Computed values

Compound	Symmetry	Case	Method	Remark	DOS within ~0.4 eV of EF [states/eV per atom]
IrAgCu6	P4/mmm	neutral Cu-on-Ag antisite, 32-atom cell	r²SCAN+SOC	-	0.566
CeNiGa6	P4/mmm	neutral Ni_Ga defect (next to 5 Ga), supercell size: 32 atoms	HSEsol	doubtful: a missing or small moment may come from starting with too little spin, or none	0.509